First-principles data

Pt2Ag3, slab cut parallel to the (110) plane, t_film ≈ 9 Å, surface ∥ parent {210}_cubic by rev-vdW-DF2 → work function 5.02 eV
ZrSnSe4 (space group #12), 2D sheet, 1-layer slab by WC → work function 5.94 eV
Y2Co2Ga(100) surface (space group #65), 3.7 Å thin film by DFT-HSE06 (remark: doubtful) → work function 3.01 eV
SrRh2Zn(11-20) surface (space group #166), 10.9 Å thin film by DFT-HSE06 → work function 3.65 eV
IrRhCoAl3(110) surface (space group #99), 6.2 Å thin film by DFT-r2SCAN → work function 4.93 eV
La5AgIn4(101) surface (space group #123), 10.9 Å thin film by DFT-r2SCAN → work function 3.60 eV
Ag2InSe2S(010) surface (space group #9), 18.7 Å thin film by DFT-PBEsol → work function 5.70 eV
La2CoAg(010) surface (space group #11), 11.1 Å thin film by r2SCAN+rVV10 → work function 2.75 eV
Y4CoPd(001) surface (space group #15), 5.1 Å thin film by DFT-r2SCAN → work function 2.81 eV
ordered NaTaSe0.5S1.5(11-20) surface (space group #156), 6.8 Å thin film by DFT-r2SCAN (remark: doubtful) → work function 3.30 eV
Sc8RuCu2(110) surface (space group #12), 8.9 Å thin film by DFT-HSE06 → work function 3.16 eV
CoNiCuAl2(11-20) surface (space group #156), 3.9 Å thin film by mBEEF → work function 4.59 eV
Ca3ZnAl3Ge2(10-10) surface (space group #189), 12.1 Å thin film by r2SCAN+SOC → work function 2.78 eV
ZrRuNiIn(110) surface (space group #216), 4.5 Å thin film by DFT-PBEsol → work function 4.09 eV
La4CuZn(110) surface (space group #123), 10.5 Å thin film by DFT-HSE06 → work function 2.76 eV
ZrPd2Zn2(101) surface (space group #127), 10.6 Å thin film by DFT-r2SCAN → work function 4.00 eV